Computed values

crystal & space group & system & method & remark & isotropic ²⁹Si hyperfine coupling a [MHz] & axial ²⁹Si hyperfine coupling b (A∥ = a + 2b) [MHz] \\
\hline
4H-SiC & P63mc & Si on C's site next to Ti on Si's site, 4H polytype, charge +3, spin 1/2, on the quasi-cubic site of C and the quasi-cubic site of Si, about Cs symmetry, nucleus: Si with 3 C at 1.78 to 1.88 Å and 1 Ti at 2.25 Å, 2.25 Å from the atom with the most spin & PBEsol on HSE06 geometries & the ground state is unsure; the isotropic part lacks core polarization & 11.5 & 1.82 \\
beta-Si₃N₄ & P6₃/m & substitutional iridium impurity at the silicon site, charge 0, spin 1/2, about Cs symmetry, nucleus: Si with 4 N at 1.71 to 1.72 Å, 3.14 Å from the atom with the most spin & HSE06 & the isotropic part lacks core polarization & -11.6 & -1.69 \\
ZrSiO4 & I41/amd & Al on Si's site, charge +1, spin 1, about C2 symmetry, nucleus: Si with 4 O at 1.62 to 1.63 Å, 3.28 Å from the atom with the most spin, mean of 2 alike & PBEsol on HSE06 geometries & a lower, rearranged state exists; not a gapped ground state in this method; the isotropic part lacks core polarization & 2.24 & -0.11 \\
diamond cubic Si & Fd-3m & Pt on Si's site next to S on Si's site, charge 0, spin 1, about C3v symmetry, nucleus: Si with 1 Pt at 2.32 Å and 3 Si at 2.34 to 2.36 Å, 2.32 Å from the atom with the most spin, mean of 3 alike & HSE06 & the ground state is unsure; sensitive to the k-mesh; rough, as it's sensitive to the k-mesh; the isotropic part lacks core polarization & -66.5 & -9.55 \\
zinc-blende SiGe & F-43m & Co on Si's site, an ordered alloy, charge -1, spin 1, about Cs symmetry, nucleus: Si with 4 Ge at 2.39 to 2.41 Å, 3.96 Å from the atom with the most spin & DD-PBE0 on HSE06 geometries & the isotropic part lacks core polarization & -9.22 & -1.21 \\
wurtzite GaN & P63mc & Cd on Ga's site next to Si on Ga's site, charge +1, spin 1/2, about C1 symmetry, nucleus: Si with 4 N at 1.74 to 1.80 Å, part of the defect, 3.92 Å from the atom with the most spin & HSE06 & the isotropic part lacks core polarization & 1.44 & -0.18 \\
zircon-type HfSiO₄ & - & substitutional tin impurity at the hafnium site, charge +1, spin 1/2, about C1 symmetry, nucleus: Si with 4 O at 1.60 to 1.66 Å, 1.66 Å from the atom with the most spin & DD-PBE0 on HSE06 geometries & the isotropic part lacks core polarization & 22.0 & -0.89 \\
GaAs & - & vacancy-silicon pair (V_As–Si_As), charge +1, spin 1/2, about Cs symmetry, nucleus: Si with 4 Ga at 2.35 to 2.42 Å, part of the defect, 6.15 Å from the atom with the most spin & HSE06 & this charge is never the stable one; the isotropic part lacks core polarization & 1.15 & -0.15 \\